Crystal	System	Theory	Remark	Nuclear quadrupole coupling constant C_Q of ¹⁷O [MHz]
glassy InGaZnO4	O atom (bonded to 1 In and 2 Ga; 3.85 Å from the defect) at interstitial H (charge +1; as a hydroxyl; nearest metals In at 2.5 Å, In at 2.7 Å, Ga at 2.7 Å, Ga at 2.9 Å and In at 3.1 Å)	LAK on r²SCAN geometries	such values missed their lab check; a learned potential made the glass	4.49